Calculated properties

With DFT-HSE06, we obtain for rhombohedral Cd2Zn3Se3Te2 (R3m) (under biaxial strain of +1% in the (11-20) plane) a calculated energy band gap of 0.81 eV.
With r2SCAN+SOC, we obtain for tetragonal MgCdPbZnSe4 (I-4) (uniaxial strain ε = +2% along [110]) a calculated lowest direct band-gap energy E_dir of 1.908 eV.
Calculations on trigonal YAgSe2 (P3m1) with DFT-PBEsol yield a compression modulus of 63 GPa.
Calculations on orthorhombic Hf2ZnGa5 (Cmmm) with PET-OMAD-S (machine-learned potential) yield a compression modulus of 107 GPa.
With DFT-PBEsol, we obtain for tetragonal Ti3Ru2Ga (P4/mmm) (using the Ti3Fe2Ga cell parameters) a lowest optical phonon frequency at Γ (imaginary shown as negative) of 124.2 cm⁻¹.
With MACE-MPA-0 (machine-learned potential), we obtain for rhombohedral La2NCl (R-3m) a compression modulus of 63 GPa.
Calculations on 1T-hafnium(IV) selenide with optB88-vdW yield an average volume per atom of 25.7 Å^3/atom.
With MACE-MPA-0 (machine-learned potential), we obtain for YAg2GaS4 (I-4) (remark: without LO-TO splitting) a highest phonon wavenumber at q = 0 (without LO–TO splitting) of 316 cm⁻¹.
Calculations on monoclinic Al5GaTe6 (Cm) with DFT (LDA) (remark: doubtful) yield an electron effective mass of 0.22 m₀.
Calculations on monoclinic Sr2Sc2O5 (C2/m) (at 2.5 gigapascals) with DFT-PBEsol (remark: without LO-TO splitting) yield a highest phonon wavenumber at q = 0 (without LO–TO splitting) of 577 cm⁻¹.
With DFT (LDA), we obtain for beta-diarsenic tritelluride (R-3m) (under biaxial strain of -1.6% in the (0001) plane) (remark: doubtful: the gap is so narrow that the bands may be crossed or inverted) a calculated lowest direct band-gap energy E_dir of 0.052 eV. In the lab, unstrained As2Te3 (monoclinic, C2/m) shows a band gap of 1.0 eV (0 K).
With DFT-PBEsol, we obtain for cubic triiron tetrasulfide (Fd-3m) (remark: doubtful) a magnetization M of 0.26 Bohr magnetons per atom.